Computed values

With DFT (r2SCAN), we obtain for Ga2MgSe2Te2 in #5 a volume of 29.1 Å³/atom.
With hybrid DFT (HSE06), we obtain for AlY2Zn in #123 (remark: doubtful: it includes the strain energy of another functional's geometry) a formation energy of -0.46 eV/atom.
Calculations on BeCdSSe in #115 with CAM-B3LYP yield a calculated smallest direct gap of 5.510 eV.
With DFT (PBEsol), we obtain for CuNb3Ru2 in #123 (remark: without LO-TO splitting) a highest zone-center phonon of 199 cm-1.
With DFT (r2SCAN), we obtain for Ge2Se5Sn4Te in #156 (-1.5% biaxial (11-20) strain at constant perpendicular cell length) (remark: without LO-TO splitting) a highest zone-center phonon of 183 cm-1.
With DFT (r2SCAN), we obtain for AgCsKSb in #11 ((001) biaxial strain, ε = -2.4%) an energy relative to the unstrained cell of 2.320 meV/atom and a mean in-plane stress, positive in tension of -0.403 GPa.
With r²SCAN+rVV10, we obtain for V (vanadium) in #229 (-1.5% uniaxial deformation along [111]) a resistivity times mean free path, ρλ (along c) of 3.555 10⁻¹⁶ Ω m², an energy relative to the unstrained cell of 0.581 meV/atom and a uniaxial stress, positive in tension of -0.603 GPa.
With PET-OMat-S (machine-learned potential), we obtain for CuIn5S4Se4 in P-42m a volume of 27.6 Å³/atom.
Calculations on BaSO4 (barium sulfate) in #63 with DFT (PBEsol) yield a calculated band gap of 5.70 eV.
Calculations on GaTaO4 (gallium tantalate) in #65 with TASK yield a hole mass (harmonic mean over directions) of 1.718 m_e.
With MACE-MPA-0 (machine-learned potential), we obtain for Mg2OS3Zr in #8 (remark: doubtful: the cell and its end members may not have kept one structure) an energy of mixing from Mg2ZrO4 and Mg2ZrS4 in the C2/m structure of 81.70 meV/atom.
Calculations on AuInTe2 in #1 ((001) biaxial strain, ε = -0.8%) with DFT (r2SCAN) (remark: doubtful) yield a mean electronic relative permittivity of 10.06 and a long-wavelength refractive index (mean over directions) of 3.172. Experiment gives AuInTe2 (chalcopyrite, I-42d) a refractive index of 3.3 (film, at 650 nm).